With DD-PBE0 on HSE06 geometries, we obtain for a complex of a N-for-O substitution and an Y-for-Ge substitution in α-quartz GeO2 (charge 0, spin 1, about C1 symmetry, nucleus: O with 2 Ge at 1.73 to 1.74 Å, 2.78 Å from the atom with the most spin) an isotropic ¹⁷O hyperfine coupling a of -5.08 MHz, an axial ¹⁷O hyperfine coupling b (A∥ = a + 2b) of -1.28 MHz, a quadrupole coupling eQVzz/h of ¹⁷O of -7.76 MHz and a net spin on the atom (in its Voronoi cell) of 0.015 electrons.

With GGA-PBEsol, we obtain for IrAl3 (space group P6_3/mmc, hexagonal) (Na3As-type phase, stretched in the [0001] direction under uniaxial stress conditions) a true tensile stress (at 1% tensile strain) of 3.28 GPa, a true tensile stress (at 2.5% tensile strain) of 7.69 GPa, a true tensile stress (at 5% tensile strain) of 13.8 GPa, a true tensile stress (at 7.5% tensile strain) of 18.6 GPa, a true tensile stress (at 10% tensile strain) of 22.2 GPa and a true tensile stress (at 12.5% tensile strain) of 24.6 GPa.

Calculations on N-substituted m-phase Hf0.5Zr0.5O2 (P21/c) with an anion-site N fraction of 3.12% and a compensating O-vacancy fraction of 1.56% (film constrained in plane to the (111) net of the polar phase, biaxially strained by -2%, own lowest-energy orientation, alloy modeled by one Hf16Zr16O61N2 SQS) with HSE06 on r²SCAN+rVV10 geometries (remark: not checked against measurements; the monoclinic phase is strongly distorted) yield a highest filled level relative to the polar Pca21 film's (aligned at the anions) of 0.10 eV and a lowest empty level relative to the polar Pca21 film's (aligned at the anions) of 0.24 eV.

Calculations on an O atom (bonded to 1 In and 3 Zn; 3.41 Å from the defect) at an O vacancy holding one H (charge +1; as H on metal; the missing O was bonded to 1 In and 3 Zn; nearest metals Zn at 2.1 Å, Zn at 2.2 Å, Zn at 2.4 Å, In at 2.4 Å and Zn at 3.1 Å) in In-Zn-O in the amorphous phase (In:Zn at. ratio 1:5) with r2SCAN meta-GGA (remark: not checked against measurements; a learned potential made the glass; without the cell's charged background, about 0.2 eV higher per unit of positive charge; with the core hole its sign may differ) yield an initial-state O 1s binding-energy shift (relative to its element's mean in the defect-free film) of 0.06 eV and an initial-state O 1s binding-energy shift (relative to the same atom without the defect) of -0.15 eV.